Relaxed structures from a DFT study of the In vacancy at the P core of the perfect 60° dislocation in InP (F-43m)

They can include metastable forms and reference structures, such as a clean host or a free molecule. Learned potentials proposed many of the starting structures, and made any amorphous part.

The defect in the dipole's cell (In287P288, charge -2, net moment 1 μB), relaxed in r2SCAN:
575
Lattice="19.6787 -20.5315 -0.9592 23.5939 20.5315 0.4259 0 0 16.707" pbc="T T T"
P 25.739 -0.464 -0.317
P 11.239 -0.672 -0.155
P 23.915 -3.844 -0.029
In 19.021 -2.97 -0.028
In 26.33 -2.98 -0.031
In 24.037 -16.688 0.145
P 21.699 -7.257 0.144
In 24.107 -6.407 0.114
P 16.674 -3.873 0.071
P 31.575 -3.548 0.095
P 21.562 -17.536 0.183
In 16.822 -16.688 0.247
P 24.157 -14.107 0.215
In 26.601 -13.266 0.23
In 19.353 -13.246 0.249
P 26.644 -10.67 0.21
In 21.778 -9.822 0.207
In 29.071 -9.778 0.242
P 29.082 -7.167 0.161
In 16.885 -6.418 0.219
In 31.513 -6.198 0.204
P 16.957 -14.131 0.32
P 19.375 -10.685 0.259
In 14.615 -9.861 0.381
P 14.533 -7.329 0.393
In 11.959 -3.091 0.431
In 34.218 -2.87 0.394
P 12.238 -10.723 0.517
In 9.769 -6.499 0.572
P 9.642 -3.983 0.618
P 42.209 -0.467 0.552
P 35.051 -0.41 0.646
In 37.515 0.426 0.574
P 7.39 -7.315 0.727
P 38.016 2.953 0.75
In 5.505 -2.91 0.809
In 33.441 4.048 0.935
In 35.852 7.289 0.874
P 6.43 -0.458 0.977
P 33.436 6.558 0.993
In 1.411 0.451 1.052
P 31.076 3.204 1.124
In 31.013 10.699 1.082
In 9.141 0.389 1.156
P 9.312 2.95 1.168
In 28.656 7.364 1.187
P 28.615 9.888 1.2
In 11.837 3.712 1.346
P 11.791 6.332 1.296
P 26.308 6.422 1.311
P 21.494 9.824 1.343
P 14.214 9.864 1.276
In 16.652 10.696 1.333
In 23.894 10.705 1.299
P 16.73 13.275 1.325
P 23.974 13.261 1.323
In 26.373 14.177 1.259
P 26.646 16.719 1.331
In 26.449 3.875 1.376
P 19.121 6.406 1.405
In 14.205 7.255 1.351
In 21.526 7.263 1.383
In 19.18 14.106 1.357
P 19.418 16.664 1.415
In 21.882 17.554 1.414
P 16.861 2.983 1.494
P 24.101 2.964 1.494
In 19.269 3.842 1.508
P 14.908 -0.507 1.64
P 29.301 -0.416 1.724
In 17.265 0.437 1.71
In 24.509 0.429 1.739
P 22.139 -0.457 1.766
In 31.458 0.806 1.85
In 22.643 -2.985 2.034
P 20.256 -3.846 2.077
P 27.664 -3.792 2.094
In 15.457 -3.004 2.137
In 30.112 -2.876 2.121
P 25.363 -7.243 2.216
In 20.473 -6.401 2.226
In 27.784 -6.367 2.233
P 17.964 -17.568 2.323
In 20.39 -16.665 2.271
P 20.535 -14.102 2.332
In 22.958 -13.247 2.302
P 22.991 -10.674 2.297
P 30.274 -10.697 2.345
In 25.413 -9.821 2.29
P 18.092 -7.273 2.306
P 32.726 -7.141 2.316
In 15.805 -13.249 2.418
In 18.183 -9.825 2.352
P 15.804 -10.707 2.457
In 13.331 -6.485 2.482
In 35.202 -6.374 2.45
P 13.17 -3.958 2.476
P 35.399 -3.801 2.489
In 37.922 -2.984 2.544
In 11.026 -9.873 2.595
P 10.966 -7.354 2.635
In 41.073 0.428 2.637
P 38.621 -0.488 2.655
In 6.279 -6.42 2.84
In 34.04 0.65 2.773
In 8.776 -3.146 2.864
In 36.944 3.9 2.852
P 37.012 6.432 2.943
P 6.374 -3.884 2.955
P 34.551 3.139 2.998
P 2.619 -0.433 3.104
In 5.163 0.419 3.053
In 32.251 7.373 3.095
P 5.541 2.98 3.206
In 29.92 4.054 3.22
P 32.209 9.888 3.154
In 8.037 3.778 3.261
P 8.124 6.375 3.289
P 29.857 6.567 3.264
In 27.444 10.74 3.3
P 27.478 13.275 3.35
P 9.592 -0.733 3.393
In 10.57 7.216 3.374
In 25.115 7.284 3.403
P 17.867 9.827 3.427
P 25.068 9.834 3.384
In 20.289 10.68 3.43
In 13.001 10.769 3.351
P 20.378 13.244 3.439
In 22.8 14.127 3.416
In 25.508 17.599 3.419
P 13.15 2.874 3.466
P 27.643 3.011 3.471
P 15.457 6.395 3.457
P 22.734 6.401 3.475
In 17.879 7.252 3.483
P 23.064 16.68 3.476
In 13.601 0.306 3.647
P 20.512 2.975 3.616
In 15.562 3.809 3.556
In 22.894 3.846 3.571
P 18.524 -0.444 3.839
In 20.902 0.431 3.826
In 28.071 0.496 3.775
P 25.737 -0.459 3.864
P 23.912 -3.841 4.148
In 19.023 -2.969 4.146
In 26.327 -2.976 4.146
P 16.675 -3.87 4.244
In 24.022 -16.686 4.346
P 21.697 -7.256 4.321
P 29.081 -7.176 4.337
In 24.104 -6.404 4.291
P 31.573 -3.553 4.27
P 21.557 -17.537 4.351
In 16.826 -16.689 4.42
P 24.155 -14.108 4.391
In 26.6 -13.275 4.42
In 19.354 -13.245 4.428
P 19.375 -10.683 4.438
P 26.643 -10.678 4.386
In 21.777 -9.822 4.385
In 29.071 -9.79 4.422
In 16.884 -6.415 4.392
In 31.511 -6.204 4.381
P 16.959 -14.132 4.494
P 11.47 -0.685 4.53
In 14.612 -9.856 4.551
P 14.529 -7.323 4.557
In 12.07 -3.14 4.634
In 34.215 -2.873 4.569
P 12.227 -10.703 4.664
P 42.227 -0.468 4.701
In 37.514 0.424 4.745
In 9.811 -6.622 4.782
P 35.05 -0.413 4.818
P 7.397 -7.334 4.908
P 9.788 -4.134 4.921
P 38.02 2.95 4.921
In 35.849 7.306 5.037
In 5.365 -2.928 5.074
In 33.443 4.052 5.108
In 1.434 0.449 5.191
P 33.437 6.562 5.163
P 6.079 -0.444 5.273
P 31.078 3.204 5.297
In 31.008 10.683 5.261
In 8.583 0.415 5.416
P 9.231 2.92 5.396
In 28.654 7.358 5.365
P 28.609 9.881 5.378
In 11.797 3.628 5.527
P 11.775 6.275 5.475
P 26.306 6.419 5.488
In 14.186 7.229 5.529
P 14.206 9.844 5.453
P 21.485 9.818 5.52
In 16.644 10.686 5.509
In 23.884 10.698 5.478
P 16.729 13.267 5.499
P 23.95 13.253 5.505
In 19.179 14.103 5.527
In 26.344 14.162 5.452
P 26.548 16.708 5.534
In 26.447 3.872 5.554
P 19.113 6.401 5.581
In 21.519 7.258 5.559
P 19.426 16.662 5.58
In 21.897 17.553 5.565
P 16.854 2.972 5.676
P 24.098 2.962 5.672
In 19.26 3.837 5.684
P 14.926 -0.526 5.825
P 29.304 -0.416 5.898
In 17.268 0.426 5.901
In 24.501 0.428 5.923
P 22.128 -0.456 5.958
In 31.462 0.806 6.027
In 22.639 -2.984 6.213
P 20.252 -3.843 6.257
P 27.663 -3.792 6.269
In 15.488 -3.004 6.335
In 30.112 -2.876 6.297
P 25.361 -7.244 6.39
In 20.469 -6.399 6.403
In 27.783 -6.367 6.407
P 17.966 -17.572 6.497
In 20.393 -16.673 6.455
P 20.535 -14.107 6.509
In 22.959 -13.252 6.488
P 22.99 -10.677 6.474
P 30.273 -10.715 6.522
In 18.18 -9.821 6.53
In 25.411 -9.823 6.467
P 18.086 -7.267 6.486
P 32.725 -7.15 6.491
In 15.806 -13.252 6.592
P 15.802 -10.71 6.625
In 35.2 -6.379 6.624
In 13.349 -6.515 6.675
P 13.222 -3.997 6.699
P 35.401 -3.805 6.661
In 37.925 -2.987 6.71
In 11.04 -9.929 6.784
P 11 -7.422 6.848
P 38.626 -0.49 6.821
In 41.081 0.424 6.794
In 34.045 0.65 6.948
In 6.277 -6.442 7.019
In 8.765 -3.172 7.046
In 36.945 3.899 7.02
P 6.365 -3.912 7.142
P 37.011 6.432 7.104
P 34.553 3.14 7.17
P 2.469 -0.431 7.322
In 32.249 7.356 7.27
P 32.211 9.869 7.329
In 4.939 0.456 7.363
P 5.501 2.988 7.414
In 29.92 4.044 7.396
P 29.854 6.556 7.439
P 9.499 -0.74 7.529
In 8.009 3.779 7.506
P 8.11 6.374 7.485
In 27.437 10.73 7.479
In 12.997 10.758 7.527
P 27.471 13.264 7.529
P 13.126 2.85 7.648
P 27.642 3.005 7.646
P 15.443 6.381 7.635
In 10.566 7.19 7.555
In 25.109 7.276 7.579
P 17.855 9.815 7.604
P 25.06 9.826 7.561
In 20.276 10.67 7.608
P 20.357 13.233 7.617
In 22.775 14.116 7.599
In 25.43 17.593 7.633
In 15.535 3.794 7.729
In 22.886 3.839 7.748
P 22.727 6.394 7.651
In 17.866 7.24 7.659
P 23.006 16.67 7.662
In 13.537 0.273 7.795
P 20.501 2.97 7.793
P 25.738 -0.464 8.04
In 20.876 0.427 8.019
In 28.072 0.49 7.95
P 18.49 -0.445 8.051
P 23.911 -3.844 8.325
In 19.029 -2.966 8.335
In 26.326 -2.981 8.323
P 31.577 -3.551 8.444
P 21.548 -17.536 8.543
P 21.694 -7.257 8.497
P 29.083 -7.172 8.509
In 24.102 -6.407 8.467
P 16.684 -3.862 8.451
In 16.826 -16.694 8.598
In 24.024 -16.685 8.576
P 24.152 -14.104 8.579
In 19.354 -13.25 8.606
In 26.597 -13.266 8.615
P 19.371 -10.686 8.614
P 26.642 -10.669 8.563
In 21.774 -9.824 8.561
In 29.071 -9.785 8.592
In 16.886 -6.409 8.581
In 31.513 -6.201 8.554
P 16.956 -14.134 8.672
In 14.622 -9.88 8.732
P 14.547 -7.352 8.743
In 34.223 -2.871 8.743
P 11.385 -0.666 8.684
P 12.245 -10.749 8.846
In 12.023 -3.123 8.785
P 42.163 -0.472 8.894
In 37.528 0.424 8.919
In 9.802 -6.643 8.955
P 35.06 -0.411 8.992
P 7.392 -7.363 9.081
P 9.768 -4.161 9.097
P 38.017 2.954 9.097
In 35.857 7.268 9.215
In 5.34 -2.944 9.259
In 33.442 4.042 9.284
P 33.437 6.55 9.34
In 1.34 0.464 9.418
In 31.007 10.658 9.435
P 6.012 -0.466 9.453
P 31.078 3.195 9.473
In 28.649 7.344 9.539
P 9.209 2.849 9.592
P 14.2 9.833 9.63
P 28.604 9.865 9.552
In 26.33 14.15 9.63
In 8.571 0.301 9.663
In 11.748 3.587 9.704
In 26.445 3.864 9.729
P 11.766 6.25 9.658
P 26.3 6.409 9.663
In 14.172 7.214 9.708
In 21.508 7.246 9.735
P 21.474 9.807 9.695
In 16.636 10.677 9.688
In 23.873 10.687 9.654
P 23.936 13.241 9.68
P 16.718 13.259 9.677
In 19.165 14.095 9.708
P 26.522 16.692 9.71
P 24.096 2.956 9.847
P 19.103 6.386 9.756
P 19.396 16.655 9.761
In 21.854 17.548 9.757
P 16.828 2.962 9.852
In 19.24 3.82 9.861
P 14.778 -0.511 10.091
P 22.131 -0.463 10.131
P 29.306 -0.419 10.074
In 17.165 0.408 10.095
In 24.502 0.422 10.097
In 31.466 0.798 10.204
P 20.253 -3.846 10.443
P 27.665 -3.794 10.444
In 22.641 -2.99 10.394
In 15.466 -2.975 10.521
In 30.115 -2.879 10.471
In 20.386 -16.675 10.643
In 25.412 -9.82 10.644
P 25.363 -7.242 10.566
In 20.47 -6.401 10.583
In 27.785 -6.369 10.581
P 17.959 -17.572 10.68
P 20.534 -14.108 10.69
In 22.958 -13.247 10.67
P 22.99 -10.673 10.651
P 30.274 -10.697 10.692
In 18.179 -9.824 10.709
P 18.087 -7.27 10.669
P 32.725 -7.141 10.666
In 15.804 -13.255 10.774
P 15.801 -10.712 10.818
In 13.343 -6.536 10.839
In 35.201 -6.374 10.803
P 13.215 -4.017 10.825
P 35.399 -3.801 10.842
In 37.921 -2.984 10.9
In 11.045 -9.97 10.951
P 11.007 -7.471 11.001
P 38.616 -0.488 11.011
In 41.07 0.424 11.005
In 34.05 0.648 11.122
In 6.261 -6.469 11.183
In 8.696 -3.166 11.182
In 36.945 3.896 11.205
P 6.31 -3.962 11.319
P 37.01 6.429 11.298
P 34.552 3.138 11.35
In 32.246 7.342 11.446
P 2.444 -0.439 11.494
P 32.208 9.853 11.507
In 4.947 0.402 11.6
P 5.54 2.954 11.599
In 29.918 4.036 11.571
P 29.85 6.547 11.616
In 27.426 10.709 11.65
P 8.117 6.361 11.654
In 10.555 7.211 11.721
P 25.049 9.812 11.735
In 12.999 10.769 11.7
P 27.455 13.237 11.699
P 27.639 3.001 11.823
In 8.089 3.736 11.759
P 15.44 6.372 11.812
P 22.721 6.385 11.826
In 17.862 7.232 11.834
In 25.102 7.265 11.754
P 17.853 9.809 11.781
In 20.274 10.665 11.784
P 20.352 13.228 11.794
In 22.769 14.111 11.776
P 22.988 16.664 11.838
In 25.406 17.595 11.805
P 9.071 -0.757 11.927
P 13.081 2.877 11.865
In 15.514 3.78 11.909
In 22.883 3.832 11.922
P 20.498 2.963 11.965
In 13.423 0.325 12.144
In 28.074 0.487 12.126
P 18.486 -0.452 12.202
P 25.74 -0.467 12.214
In 20.872 0.421 12.183
P 23.916 -3.846 12.503
In 19.015 -2.971 12.514
In 26.331 -2.982 12.499
In 24.106 -6.407 12.645
P 16.664 -3.862 12.626
P 31.575 -3.549 12.623
P 21.555 -17.542 12.723
In 24.032 -16.693 12.716
P 26.644 -10.67 12.739
In 21.777 -9.823 12.738
P 21.699 -7.258 12.675
P 29.083 -7.169 12.687
In 31.513 -6.199 12.732
In 16.822 -16.693 12.78
P 24.16 -14.107 12.753
In 26.609 -13.268 12.774
In 19.353 -13.249 12.783
P 19.374 -10.687 12.791
In 29.071 -9.782 12.767
In 16.876 -6.41 12.756
P 11.097 -0.856 12.799
P 16.956 -14.135 12.852
In 14.61 -9.863 12.917
P 14.528 -7.33 12.935
In 11.98 -3.283 12.908
In 34.218 -2.87 12.924
P 12.231 -10.726 13.049
In 9.796 -6.755 13.109
P 42.194 -0.469 13.09
In 37.516 0.424 13.105
P 9.732 -4.293 13.162
P 35.051 -0.41 13.175
P 7.372 -7.394 13.25
P 38.015 2.951 13.28
In 5.229 -2.911 13.39
In 35.852 7.287 13.405
P 6.163 -0.593 13.536
In 33.442 4.045 13.464
P 33.435 6.555 13.522
In 1.395 0.444 13.624
In 30.99 10.633 13.612
P 9.329 2.718 13.738
P 31.077 3.2 13.653
In 28.643 7.334 13.717
P 28.59 9.852 13.728
P 11.802 6.354 13.827
P 26.295 6.405 13.84
P 14.218 9.872 13.805
In 23.872 10.678 13.831
In 26.319 14.123 13.798
In 11.669 3.733 13.873
In 26.443 3.861 13.906
P 19.107 6.389 13.932
In 21.511 7.245 13.911
In 14.205 7.265 13.881
P 21.474 9.804 13.872
In 16.653 10.699 13.863
P 23.927 13.228 13.857
P 16.73 13.277 13.855
In 19.178 14.106 13.888
P 19.414 16.664 13.945
P 26.467 16.654 13.881
In 21.878 17.553 13.95
P 16.841 2.966 14.023
P 24.093 2.954 14.023
In 19.251 3.824 14.034
P 14.818 -0.51 14.249
In 17.203 0.415 14.249
P 22.134 -0.464 14.296
P 29.304 -0.417 14.253
In 24.504 0.421 14.269
In 31.46 0.804 14.387
P 20.256 -3.849 14.613
P 27.666 -3.793 14.623
In 22.642 -2.99 14.566
P 25.365 -7.242 14.744
In 15.431 -2.999 14.693
In 30.114 -2.877 14.65
P 9.974 -0.598 14.738
In 20.388 -16.671 14.811
In 22.959 -13.246 14.835
P 22.992 -10.673 14.828
In 25.414 -9.82 14.819
P 18.09 -7.273 14.838
P 32.728 -7.135 14.846
In 20.472 -6.403 14.757
In 27.786 -6.368 14.76
P 17.961 -17.57 14.859
P 20.536 -14.105 14.864
P 30.275 -10.682 14.875
In 18.181 -9.826 14.883
In 15.803 -13.251 14.95
P 15.802 -10.709 14.991
In 13.325 -6.495 15.034
In 35.204 -6.37 14.981
P 13.153 -3.969 15.041
P 35.401 -3.798 15.021
In 8.816 -2.975 15.11
In 37.924 -2.983 15.078
In 11.034 -9.921 15.16
P 10.982 -7.411 15.225
P 38.619 -0.487 15.19
In 41.072 0.426 15.181
In 6.304 -6.404 15.345
In 34.043 0.65 15.305
P 6.439 -3.878 15.383
In 36.943 3.899 15.384
P 34.55 3.14 15.53
P 37.01 6.431 15.477
In 5.138 0.386 15.596
In 32.248 7.357 15.629
P 2.565 -0.441 15.694
P 5.563 2.959 15.745
In 8.096 3.751 15.682
P 32.206 9.87 15.69
In 29.919 4.045 15.751
P 8.126 6.368 15.828
P 29.853 6.557 15.795
In 27.447 10.739 15.829
In 10.56 7.232 15.889
In 25.113 7.28 15.933
P 25.069 9.831 15.912
In 13.003 10.777 15.878
P 27.497 13.274 15.867
P 13.143 2.952 15.981
P 27.641 3.006 16.001
P 15.465 6.411 15.986
P 22.731 6.397 16.004
In 17.886 7.257 16.013
P 17.867 9.83 15.958
In 20.288 10.679 15.963
P 20.368 13.241 15.973
In 22.787 14.121 15.957
P 23.026 16.673 16.03
In 25.455 17.604 16
P 20.507 2.972 16.142
In 15.565 3.829 16.082
In 22.891 3.842 16.099
In 13.556 0.423 16.273
In 28.072 0.491 16.303
P 18.512 -0.449 16.361
In 20.893 0.428 16.351
